{"formula": "Au₂Ag₆Pd₃(021)", "sg": "P-1", "xc": "r2SCAN", "vacuum work function [eV]": 4.7}
{"formula": "Co₉Zr₂Hf(0001)", "sg": "R-3m", "xc": "r2SCAN", "vacuum work function [eV]": 3.2}
{"formula": "V₂TiC₂(103)", "sg": "Immm", "xc": "r2SCAN", "vacuum work function [eV]": 4.2}
{"formula": "Bi₆Al₂Ca₅(120)", "sg": "Pbam", "xc": "r2SCAN", "vacuum work function [eV]": 3.8}
{"formula": "PdPt8", "sg": "I4/mmm", "case": "(211) surface", "xc": "r2SCAN", "vacuum work function [eV]": 5.3}
{"formula": "NiCo₃(30-31)", "sg": "P6₃/mmc", "xc": "r2SCAN", "vacuum work function [eV]": 4.8}
{"formula": "Al₂Ti₆C(10-11)", "sg": "P-3m1", "xc": "r2SCAN", "vacuum work function [eV]": 3.8}
{"formula": "Zr₃La₂Si₄(30-2)", "sg": "P2₁/c", "xc": "r2SCAN", "vacuum work function [eV]": 3.3}
{"formula": "Mg3Zn2Ga3", "sg": "Pmmm", "case": "(112) surface", "xc": "r2SCAN", "vacuum work function [eV]": 3.9}
{"formula": "GaNi₃Ta₂(10-10)", "sg": "P6₃/mmc", "xc": "r2SCAN", "vacuum work function [eV]": 4.7}
{"formula": "B2 AlOs(111)", "xc": "PBEsol", "vacuum work function [eV]": 4.9}
{"formula": "AuCu3-type Pt₃Y(211)", "xc": "r2SCAN", "vacuum work function [eV]": 4.2}
{"formula": "GaNb₄C₂(20-21)", "sg": "P6₃/mmc", "xc": "r2SCAN", "vacuum work function [eV]": 4.1}
{"formula": "Ba3Au2Sn3", "sg": "Cmcm", "case": "(041) surface", "xc": "r2SCAN", "vacuum work function [eV]": 2.7}
{"formula": "Ag₂Mg₂Li(150)", "sg": "Cmcm", "xc": "r2SCAN", "vacuum work function [eV]": 3.7}
{"formula": "Sn₃NiCa(131)", "sg": "Cmmm", "case": "without spin polarization", "xc": "r2SCAN", "vacuum work function [eV]": 4.0}